Computed values

At the r2SCAN level, Dy3NiSi2 (Pnma) (remark: 4f moments left out; the magnetic order is undecided) shows a largest atomic moment of 0.09 μB, a magnetisation of 0.08 T and a size of the spin polarisation at Fermi level of 11 %.
According to r2SCAN+rVV10, Sn2InFe3 (P6/mmm, no. 191) has a largest atomic moment of 2.50 μB, a magnetisation of 0.00 T, a size of the spin polarisation at Fermi level of 0.00 % and a lead of parallel spins over the best other order of -18 meV per magnetic atom.
According to r2SCAN, Mn2Ga3 (I4/mmm) has a largest atomic moment of 3.29 μB, a magnetisation of 0.00 T, a size of the spin polarisation at Fermi level of 0.00 % and a lead of parallel spins over the best other order of -35 meV per magnetic atom.
At the r2SCAN level, Fe (Fm-3m) shows a largest atomic moment of 2.96 μB, a magnetisation of 2.58 T, a size of the spin polarisation at Fermi level of 73 % and a lead of parallel spins over the best other order of 35 meV per magnetic atom. In the lab, Fe (α, Im-3m) shows a saturation magnetisation of 2.16 T. In the lab, Fe (γ (fcc)) shows an ordered moment of 0.7 μB (for Fe, precipitates in fcc copper, 1.5-4.6 K, neutron diffraction).
At the r2SCAN level, In4Cr (Im-3m, no. 229) shows a largest atomic moment of 3.04 μB, a magnetisation of 0.00 T, a size of the spin polarisation at Fermi level of 0.00 % and a lead of parallel spins over the best other order of -329 meV per magnetic atom.
According to r2SCAN+rVV10, spinel Co3Se4 (remark: the magnetic order is undecided) has a largest atomic moment of 1.99 μB and a magnetisation of 0.00 T.
At the r2SCAN level, Mn2SrSb2 (I4/mmm, no. 139) shows a largest atomic moment of 4.11 μB, a magnetisation of 0.00 T and a lead of parallel spins over the best other order of -304 meV per magnetic atom.
According to r2SCAN, Fe2Mn3 (R-3m, no. 166) (remark: the magnetic order is undecided) has a largest atomic moment of 3.60 μB, a magnetisation of 0.00 T, a size of the spin polarisation at Fermi level of 0.00 % and a lead of parallel spins over the best other order of -49 meV per magnetic atom.
At the r2SCAN level, Mn2NiS4 (Imma, no. 74) shows a largest atomic moment of 3.84 μB, a magnetisation of 0.58 T, a size of the spin polarisation at Fermi level of 37 % and a lead of parallel spins over the best other order of 51 meV per magnetic atom.
At the r2SCAN level, Ga2Mn5Si (I4/mmm, no. 139) (remark: the magnetic order is undecided) shows a largest atomic moment of 3.51 μB, a magnetisation of 0.76 T, a size of the spin polarisation at Fermi level of 21 % and a lead of parallel spins over the best other order of -60 meV per magnetic atom.
At the HSE06 level, V2Sc4O9 (P-3c1, no. 165) (remark: the magnetic order is undecided) shows a largest atomic moment of 1.53 μB, a magnetisation of 0.00 T and a lead of parallel spins over the best other order of -6 meV per magnetic atom.
At the r2SCAN level, Sr2Cu(SeO3)2Cl2 (P21/c) shows a largest atomic moment of 0.69 μB, a magnetisation of 0.00 T and a lead of parallel spins over the best other order of -12 meV per magnetic atom.
According to r2SCAN, TaFeB (P-62m) has a largest atomic moment of 1.64 μB, a magnetisation of 0.12 T, a size of the spin polarisation at Fermi level of 28 % and a lead of parallel spins over the best other order of -107 meV per magnetic atom.
At the r2SCAN level, orthoferrite FeSmO3 (remark: 4f moments left out) shows a largest atomic moment of 3.80 μB, a magnetisation of 0.00 T and a lead of parallel spins over the best other order of -290 meV per magnetic atom. Experiment gives FeSmO3 (Pnma) a saturation magnetisation of 0.0084 T (orthoferrite, weak net moment).
At the r2SCAN level, MnAl6 (Cmcm) shows a largest atomic moment of 1.63 μB, a magnetisation of 0.00 T and a size of the spin polarisation at Fermi level of 0.00 %.
According to r2SCAN+U+rVV10, CaV4O9 (P4/n) (remark: the magnetic order is undecided) has a largest atomic moment of 0.70 μB, a magnetisation of 0.00 T and a lead of parallel spins over the best other order of -4 meV per magnetic atom.
According to r2SCAN, magnesiochromite (Cr2MgO4) has a largest atomic moment of 2.41 μB, a magnetisation of 0.00 T and a lead of parallel spins over the best other order of -38 meV per magnetic atom. In the lab, it shows an ordered moment of 2.63 μB (for Cr, 4.2 K).
According to r2SCAN+U, Gd3CuO6 (R-3) (remark: the magnetic order is undecided) has a largest atomic moment of 6.83 μB, a magnetisation of 1.59 T and a lead of parallel spins over the best other order of -12 meV per magnetic atom.
According to HSE06, Ni5O8 (R-3m, no. 166) has a largest atomic moment of 1.70 μB, a magnetisation of 0.00 T and a lead of parallel spins over the best other order of -92 meV per magnetic atom.
According to r2SCAN+U+rVV10, Cr6O11 (P-1) has a largest atomic moment of 2.16 μB, a magnetisation of 1.00 T, a size of the spin polarisation at Fermi level of 100 % and a lead of parallel spins over the best other order of 20 meV per magnetic atom.
At the r2SCAN level, Fe8Si (I4/mmm, no. 139) shows a largest atomic moment of 2.74 μB, a magnetisation of 2.28 T, a size of the spin polarisation at Fermi level of 38 % and a lead of parallel spins over the best other order of 216 meV per magnetic atom.
At the r2SCAN+U level, Cu5O10P2 (P-1, no. 2) shows a largest atomic moment of 0.70 μB, a magnetisation of 0.00 T and a lead of parallel spins over the best other order of -16 meV per magnetic atom.
At the r2SCAN level, Co5Mn6Ge (Cmmm, no. 65) shows a largest atomic moment of 3.23 μB, a magnetisation of 2.13 T, a size of the spin polarisation at Fermi level of 12 % and a lead of parallel spins over the best other order of 75 meV per magnetic atom.
At the r2SCAN level, GaVTiN (P63mc, no. 186) shows a largest atomic moment of 0.84 μB, a magnetisation of 0.00 T, a size of the spin polarisation at Fermi level of 0.00 % and a lead of parallel spins over the best other order of -36 meV per magnetic atom.
According to r2SCAN, FeW2B2 (P4/mbm, no. 127) has a largest atomic moment of 2.39 μB, a magnetisation of 0.00 T, a size of the spin polarisation at Fermi level of 0.00 % and a lead of parallel spins over the best other order of -63 meV per magnetic atom.
According to r2SCAN, Fe2CaAs2 (I4/mmm, no. 139) has a largest atomic moment of 2.80 μB, a magnetisation of 0.00 T, a size of the spin polarisation at Fermi level of 0.00 % and a lead of parallel spins over the best other order of -141 meV per magnetic atom. In experiments on it, the ordered moment is 0.8 μB (for Fe).
At the r2SCAN level, Ba3Gd2O7 (I4/mmm) (remark: the magnetic order is undecided) shows a largest atomic moment of 6.61 μB, a magnetisation of 0.65 T, a size of the spin polarisation at Fermi level of 100 % and a lead of parallel spins over the best other order of 2 meV per magnetic atom.
At the r2SCAN+U level, spinel Fe2MnO4 shows a largest atomic moment of 3.99 μB, a magnetisation of 0.75 T and a lead of parallel spins over the best other order of -170 meV per magnetic atom. In the lab, Fe2MnO4 (Fd-3m) shows an ordered moment of 4.6 μB (spinel, for Mn, 4.2 K, tetrahedral A-site average, about 81% Mn, rest Fe, neutron diffraction) and a saturation magnetisation of 0.503 T (jacobsite).
According to r2SCAN, SnCo2Pr2C (Immm, no. 71) (remark: 4f moments left out) has a largest atomic moment of 0.88 μB, a magnetisation of 0.00 T, a size of the spin polarisation at Fermi level of 0.00 % and a lead of parallel spins over the best other order of -22 meV per magnetic atom.
According to r2SCAN, CoBaF4 (Cmc21, no. 36) has a largest atomic moment of 2.57 μB, a magnetisation of 0.00 T and a lead of parallel spins over the best other order of -42 meV per magnetic atom. In the lab, it shows an ordered moment of 3.4 μB (for Co, 4.7 K).
According to HSE06, colquiriite-type CrCaLiF6 (remark: the magnetic order is undecided) has a largest atomic moment of 2.43 μB, a magnetisation of 0.31 T and a lead of parallel spins over the best other order of 0.0 meV per magnetic atom.
According to r2SCAN, trigonal Cr5S6 has a largest atomic moment of 3.41 μB, a magnetisation of 0.22 T, a size of the spin polarisation at Fermi level of 13 % and a lead of parallel spins over the best other order of -34 meV per magnetic atom. Experiment gives it an ordered moment of 2.75 μB (for Cr, 4.2 K, Cr IV site) and a saturation moment per atom of 0.05 μB (ordered NiAs type, maximum value, in ferrimagnetic state above 158 K).